{"compound": "GaNi6Si (gallium nickel silicide)", "space_group": "No. 123", "method": "MS0", "magnetic moment per atom [μ_B/atom]": 0.20}
{"compound": "CuScSeTe", "space_group": "No. 160", "method": "HSE06 hybrid DFT", "computed Eg (direct) [eV]": 1.673}